1. ZrMoN2 [R-3m]: DFT-PBE density of states within about 0.2 eV of the Fermi energy 0.550 states/eV per atom, average vF 4.741 10⁵ m/s
2. LiZnAuSn [F-43m], under 3 GPa: optB86b-vdW density of states within about 0.2 eV of the Fermi energy 0.240 states/eV per atom, average vF 10.62 10⁵ m/s